DFT results

According to PBEsol on HSE06 geometries, a Ga vacancy (VGa) in zinc-blende gallium arsenide in F4̄3m, #216 (charge 0, spin 3/2, about C3v symmetry, nucleus: As with 4 Ga at 2.45 to 2.47 Å, 4.02 Å from the atom with the most spin, mean of 3 alike) (remark: not a gapped ground state in this method; the isotropic part lacks core polarization; in a test radical the isotropic part was over 25% off the all-electron value) has a ⁷⁵As isotropic hfcc of 11.6 MHz and a ⁷⁵As dipolar hyperfine coupling A_dip (A∥ = A_iso + 2A_dip) of 5.21 MHz.